DFT results

H-terminated Si0.5Ge0.5(100)-(2×1) (one H per dimer atom), surface Ge atom (bonded to H and 2 Ge, and to Ga of the adsorbate; 0.1 Å above the adsorbate-free surface's top heavy atom) beside reacted GaCl3 (inserted into a surface Ge-Si bond), adsorbed at a surface density of 0.82 × 10¹⁴ per cm² | r²SCAN+rVV10 (remark: one random arrangement of the alloy; other products may be lower) | bond distance R(Ge–H): 1.55 Å | minimum Ge–Ge bond length: 2.43 Å | largest bonded Ge–Ge distance: 2.44 Å | germanium–gallium bond distance to the adsorbate: 2.40 Å